First-principles data

Q: What does DFT-r2SCAN give for Cl on S's site next to interstitial H in 2H-MoS2 in P63/mmc (2H polytype, at the measured lattice, charge -1, Cs symmetry, local vibrational mode: the 3rd highest of 4)?
A: The mode frequency (harmonic) is 808 cm⁻¹, the vibrational wavenumber in the harmonic approximation using a cell with 72 sites and a single k point is 811 cm⁻¹ and the harmonic frequency with the defect's H replaced by D is 580 cm⁻¹.

Task: estimate the RPBE result for oxygen vacancy near the interface of germanium (001) with GeO2 (5.1 Å into the amorphous GeO2 from interface 2, total charge 0, reaction: Ge-Ge + H2O → Ge-OH + H-Ge) (remark: one path at one site in one model; may include a change elsewhere in the stack; the top is that of the reactants' approach, before the bond breaks; not checked against measurements).
Answer: saddle-point energy relative to the neutral site and H2O at infinite separation 0.53 eV

Task: estimate the PBEsol on r²SCAN geometries result for vacancy-mediated gold diffusion in V2N (divanadium nitride) in P-31m (on V's site, paired with a vacancy of V, rich limits set by the pure elements or spontaneous vacancies, ignoring other compounds) (remark: the same calculation in r2SCAN missed its lab check; diffusion in real samples may be far faster).
Answer: V-rich activation energy for diffusion via equilibrium vacancies 5.24 eV and N-rich activation energy for diffusion via equilibrium vacancies 3.55 eV

Q: What does optB88-vdW//rev-vdW-DF2 give for CHOH* dissociation into CH* + OH* on the silicon-terminated (210) surface of HfSi (b < c < a setting) (remark: not checked against measurements)?
A: The reaction energy with each species adsorbed separately is -1.45 eV.

Q: What does HSE06 on r²SCAN geometries give for an O atom (bonded to 1 In and 2 Ga; 3.92 Å from the defect) at an O vacancy with one H 3.6 Å away (charge -1; as H on metal; the missing O was bonded to 2 In and 1 Zn; the metals nearest to the vacant site are In at 1.6 Å, In at 2.1 Å, In at 2.2 Å, Zn at 2.6 Å and Zn at 3.1 Å) in amorphous indium gallium zinc oxide with an atomic ratio of In:Ga:Zn = 3:1:1 (remark: such values missed their lab check; a learned potential made the glass; it may ionize in a larger cell; metals trap two of the electrons, and in HSE06 such forms are almost never as stable as charge +1)?
A: The electric quadrupole coupling constant C_Q of the O-17 nucleus is 3.41 MHz.

Q: What does G0W0@ωB97X-D3(BJ)//ωB97X-D3(BJ) give for gaseous Ag(Me-amd) (name: (N,N'-dimethylacetamidinato)silver) (remark: not checked against measurements)?
A: The vertical ionization energy from occupied level 1 (counted from the HOMO, degenerate levels as one) is 7.0 eV, the vertical ionization energy from occupied level 2 (counted from the HOMO, degenerate levels as one) is 8.5 eV, the vertical ionization energy from occupied level 3 (counted from the HOMO, degenerate levels as one) is 9.2 eV, the vertical ionization energy from occupied level 4 (counted from the HOMO, degenerate levels as one) is 10.4 eV, the vertical ionization energy from occupied level 5 (counted from the HOMO, degenerate levels as one) is 11.6 eV and the vertical ionization energy from occupied level 6 (counted from the HOMO, degenerate levels as one) is 11.8 eV.

Q: What does DFT-PBEsol give for Cu substituting for Si at the coincidence interface of tetragonal MoSi2(110) with O-terminated α-quartz SiO2(0001) (one solute atom per 1.59 nm², matched at 9:7 surface cells, rotated by 19°, SiO2 strained by 4.4% and 4%) (remark: the same calculation in r2SCAN missed its lab check; an idealized interface, with no sites tried inside the SiO2; the partner has distorted; the fracture surfaces are metastable; the conductor would break within itself first; the bare oxygen-rich face may have a lower form)?
A: The Rice-Wang change in work of separation per solute atom, solute on the MoSi2 fracture surface (negative if embrittling) is -1.05 eV.

Task: estimate the DFT-r2SCAN result for an O atom (bonded to 3 Ga; 2.86 Å from the defect) at interstitial H (charge -1; as H on metal; nearest metals Ga at 1.5 Å, Zn at 2.2 Å, Ga at 2.7 Å, Ga at 3.0 Å and Ga at 3.3 Å) in amorphous gallium-zinc oxide (5:1 Ga:Zn) (remark: not checked against measurements; a learned potential made the glass; usually not the lowest form at this charge; includes a lasting rearrangement of the glass; without the cell's charged background, about 0.2 eV higher per unit of positive charge; with the core hole its sign may differ).
Answer: ΔEB(O 1s, initial state) with respect to the pristine-film O average 0.34 eV and initial-state O 1s core-level shift (CLS) from the same atom's binding energy in the pristine structure 0.04 eV

Q: What does ωB97X-D3(BJ) give for the gas-phase oxidative addition Ru(acac)2(CO) + HI → RuH(acac)2I(CO) (acac: acetylacetonate) (remark: a species has a lower, rearranged form)?
A: The net atomic charge of Ru in the product from Hirshfeld population analysis is 0.47 e.

Task: estimate the DFT-r2SCAN result for interstitial H in amorphous In-Ga oxide (In:Ga = 2:1) (180-atom sample no. 3, Fermi level at the conduction band minimum, against ½H2) (remark: a learned potential made the glass; the activation energy is too high, to judge by measurements).
Answer: E_f + Em (lowest formation energy, long-range migration barrier), q = +1 -0.17 eV

Task: estimate the DFT-HSE06 result for Al on Si's site next to O on C's site in 4H-SiC in P63mc (4H polytype, charge 0, spin 1/2, on the hexagonal site of C and the quasi-cubic site of Si, about C1 symmetry, nucleus: Al with 1 O at 1.94 Å and 3 C at 1.95 to 1.97 Å, part of the defect, 3.31 Å from the atom with the most spin).
Answer: aluminum-27 nuclear quadrupole coupling eQV_zz/h 17.0 MHz, η_EFG 0.17, site spin magnetisation (Voronoi-cell integration) 0.022 electrons, local p-channel spin population (PAW-sphere projection) 0.003 electrons and d-projected spin magnetization within the atom's PAW sphere 0.001 electrons

Q: What does r²SCAN+rVV10//rev-vdW-DF2 give for H transfer to the surface, BH2OC(CH3)(CHC(CH3)(O))* → BHOC(CH3)(CHC(CH3)(O))* + H*, on Ir(211) (remark: the same calculation in rev-vdW-DF2 missed its lab check; the path may not begin at the reactant's pose; no saddle, as the path falls straight to the products)?
A: The E_max of the proposed path vs. gas-phase reactant is -3.14 eV.